Computed values

B3LYP-D4/C-PCM with 12 explicit outer waters gives the [Hf(C2O4)2(OH)2(H2O)]²⁻ anion in water (pentagonal bipyramidal, singlet, ligand bound by 4 carboxyl O; ligand, in any protonation state: oxalate) an average Hf–O(carboxyl) bond length of 2.200 Å, an average Hf–OH bond length of 2.068 Å, an average Hf–OH₂ bond length of 2.277 Å, a number of hydrogen bonds donated to outer-sphere water molecules of 4 and a number of H-bonds accepted by the solute from the outer waters of 8.